Calculated properties

IrCuCa2O6 in #12 by DFT-r2SCAN => bulk over shear modulus 3.19, longitudinal sound speed 5.07 km/s, transverse sound speed 2.38 km/s, mean sound speed 2.68 km/s, Debye temperature 350 K, minimum lattice thermal conductivity 1.1 W/(m K)